one CH4 molecule on free-standing monolayer h-BN with a ten-atom hole (two fused rings) whose 8 rim atoms each carry one H, the relaxed defect's two sides differ, and one is called the upper / rev-vdW-DF2 on r²SCAN+rVV10 geometries (remark: r2SCAN+rVV10 missed its lab check on the few such cases measured; partly strain, at r2SCAN+rVV10's lattice constant) / E_TS − E_sheet − E_gas for permeation 0.28 eV / barrier to pass through the sheet from its physisorption well on the upper side 0.43 eV
H₂O/graphene (one molecule, free-standing sheet, one C6 ring missing, 6 rim C replaced by N) / r²SCAN+rVV10 (remark: r2SCAN+rVV10 missed its lab check on the few such cases measured; may not be converged; one such state, which may not be the lowest) / energy relative to the free gas (dissociated and chemisorbed) 0.039 eV